DFT results

AgLaBaTe2Se [Cmcm, No. 63]; r²SCAN+rVV10; average Bader volume per Ag atom: 22.4 Å³; average Bader volume per Ba atom: 28.2 Å³; average Bader volume per La atom: 22.4 Å³; average Bader volume per Te atom: 43.0 Å³; average Bader volume per Se atom: 32.2 Å³
NbCuNa2S4 [P-42m, No. 111]; r²SCAN+rVV10; average Bader volume per Na atom: 11.0 Å³; average Bader volume per Cu atom: 14.1 Å³; average Bader volume per Nb atom: 14.2 Å³; average Bader volume per S atom: 37.7 Å³
In3Nb2Sc4C3 [C2/c, No. 15]; r2SCAN; average Bader volume per Sc atom: 11.0 Å³; average Bader volume per Nb atom: 15.6 Å³; average Bader volume per In atom: 29.4 Å³; average Bader volume per C atom: 15.2 Å³
AgY4O7 [C2/m, No. 12]; r2SCAN; average Bader volume per Ag atom: 15.8 Å³; average Bader volume per Y atom: 12.7 Å³; average Bader volume per O atom: 13.7 Å³
Ca2Pt9Ga6 [P6/mmm]; r2SCAN; average Bader volume per Ca atom: 14.0 Å³; average Bader volume per Pt atom: 23.4 Å³; average Bader volume per Ga atom: 13.1 Å³
IrSnTe4 [C2/m, No. 12]; r²SCAN+rVV10; average Bader volume per Sn atom: 21.8 Å³; average Bader volume per Ir atom: 20.6 Å³; average Bader volume per Te atom: 31.1 Å³
Zn2PI [I-42d, No. 122]; r²SCAN+rVV10; average Bader volume per Zn atom: 16.4 Å³; average Bader volume per P atom: 27.1 Å³; average Bader volume per I atom: 41.0 Å³
Y4C2Te [R-3m]; r²SCAN+rVV10; average Bader volume per Y atom: 20.2 Å³; average Bader volume per C atom: 22.5 Å³; average Bader volume per Te atom: 34.4 Å³
Zn3(BO3)2 [P-1]; r2SCAN; average Bader volume per Zn atom: 10.6 Å³; average Bader volume per B atom: 1.5 Å³; average Bader volume per O atom: 14.9 Å³
Hf5CuZn4 [P4/mmm]; r2SCAN; average Bader volume per Hf atom: 16.4 Å³; average Bader volume per Cu atom: 18.1 Å³; average Bader volume per Zn atom: 18.7 Å³
Au3Ba3P2 [Cmcm, No. 63]; r²SCAN+rVV10; average Bader volume per Ba atom: 26.9 Å³; average Bader volume per Au atom: 30.6 Å³; average Bader volume per P atom: 27.4 Å³
ReBr3 [R-3m, No. 166]; r²SCAN+rVV10; average Bader volume per Re atom: 14.5 Å³; average Bader volume per Br atom: 32.7 Å³
Sn2InSe3 [Immm, No. 71]; r²SCAN+rVV10; average Bader volume per In atom: 21.8 Å³; average Bader volume per Sn atom: 23.1 Å³; average Bader volume per Se atom: 29.7 Å³
Pd3Sc2Si [P63/mmc, No. 194]; r2SCAN; average Bader volume per Sc atom: 11.4 Å³; average Bader volume per Pd atom: 20.0 Å³; average Bader volume per Si atom: 15.7 Å³
olivine Mn2GeO4; r²SCAN+U; average Bader volume per Mn atom: 10.4 Å³; average Bader volume per Ge atom: 8.1 Å³; average Bader volume per O atom: 14.2 Å³
GaAu2BaSi [P4/nmm, No. 129]; r2SCAN; average Bader volume per Ba atom: 24.4 Å³; average Bader volume per Au atom: 25.4 Å³; average Bader volume per Ga atom: 17.4 Å³; average Bader volume per Si atom: 17.0 Å³
Al3AuSr3Si2 [P-62m, No. 189]; r2SCAN; average Bader volume per Sr atom: 18.3 Å³; average Bader volume per Au atom: 35.0 Å³; average Bader volume per Al atom: 16.7 Å³; average Bader volume per Si atom: 33.3 Å³
C10H13ClN2O4 [P21, No. 4]; r²SCAN+rVV10; average Bader volume per C atom: 9.2 Å³; average Bader volume per H atom: 5.3 Å³; average Bader volume per O atom: 16.4 Å³; average Bader volume per N atom: 9.7 Å³; average Bader volume per Cl atom: 34.1 Å³
Rh5La2C3 [P4/mbm, No. 127]; r2SCAN; average Bader volume per La atom: 20.1 Å³; average Bader volume per Rh atom: 18.0 Å³; average Bader volume per C atom: 9.6 Å³
Pt3O4 [Pm-3n, No. 223]; r2SCAN; average Bader volume per Pt atom: 14.8 Å³; average Bader volume per O atom: 10.8 Å³
Cm(OH)2Br [P21/m]; r2SCAN; ⟨V_Bader⟩(Cm): 17.3 Å³; average Bader volume per O atom: 13.3 Å³; average Bader volume per H atom: 2.4 Å³; average Bader volume per Br atom: 31.3 Å³
AuAgLa2Ge2 [P-6m2, No. 187]; r2SCAN; average Bader volume per La atom: 22.6 Å³; average Bader volume per Ag atom: 23.0 Å³; average Bader volume per Au atom: 26.3 Å³; average Bader volume per Ge atom: 25.0 Å³
MgBaS2 [P4/nmm, No. 129]; r²SCAN+rVV10; average Bader volume per Ba atom: 27.9 Å³; average Bader volume per Mg atom: 5.6 Å³; average Bader volume per S atom: 34.0 Å³
Ni3Ba2 [P-3m1, No. 164]; r²SCAN+rVV10; average Bader volume per Ba atom: 41.6 Å³; average Bader volume per Ni atom: 16.4 Å³
YAuAl4Ge2 [R-3m]; r2SCAN; average Bader volume per Y atom: 16.6 Å³; average Bader volume per Au atom: 39.3 Å³; average Bader volume per Al atom: 8.1 Å³; average Bader volume per Ge atom: 34.9 Å³
Al2MgBa2Sb4 [C2/m, No. 12]; r²SCAN+rVV10; average Bader volume per Ba atom: 29.3 Å³; average Bader volume per Mg atom: 7.6 Å³; average Bader volume per Al atom: 10.5 Å³; average Bader volume per Sb atom: 47.3 Å³
CoMgF4 [I-42m, No. 121]; r²SCAN+U; average Bader volume per Mg atom: 4.8 Å³; average Bader volume per Co atom: 9.2 Å³; average Bader volume per F atom: 12.5 Å³
Y4PtInGe4 [C2/m]; r2SCAN; average Bader volume per Y atom: 16.4 Å³; average Bader volume per Pt atom: 25.1 Å³; average Bader volume per In atom: 28.0 Å³; average Bader volume per Ge atom: 24.7 Å³
PtRhBaGe2 [I-4m2, No. 119]; r2SCAN; average Bader volume per Ba atom: 26.9 Å³; average Bader volume per Rh atom: 19.2 Å³; average Bader volume per Pt atom: 22.5 Å³; average Bader volume per Ge atom: 20.7 Å³
Pt6PdCr [P4/mmm, No. 123]; r2SCAN; average Bader volume per Cr atom: 9.2 Å³; average Bader volume per Pd atom: 13.7 Å³; average Bader volume per Pt atom: 16.1 Å³
AcCaNaBr6 [P-31c, No. 163]; r²SCAN+rVV10; average Bader volume per Na atom: 10.2 Å³; average Bader volume per Ca atom: 13.6 Å³; average Bader volume per Ac atom: 25.6 Å³; average Bader volume per Br atom: 43.0 Å³
TiGa2BaO6 [C2/c, No. 15]; r2SCAN; average Bader volume per Ba atom: 24.1 Å³; average Bader volume per Ga atom: 10.2 Å³; average Bader volume per Ti atom: 8.3 Å³; average Bader volume per O atom: 17.2 Å³